Calculated properties

BNbO4 (F-43m), under biaxial strain of +2% in the (001) plane / r2SCAN / density 2.514 g/cm³ / mean distance to the nearest neighbour 1.528 Å / shortest distance from O to its first shell of neighbours 1.466 Å / longest distance from O to its first shell of neighbours 1.466 Å / strain normal to the (001) plane -2.861 %; vs expt.: unstrained BNbO4 (zircon type, I41/amd): density = 5.27 g/cm³ (X-ray density)
Pb3S2Se (Cmcm) / r2SCAN0 / calculated band gap 2.25 eV